Formula & Space group & Method & Bulk modulus B$_{0}$ [GPa] \\
\hline
monoclinic TiWC & Cm & DFT-PBEsol & 274 \\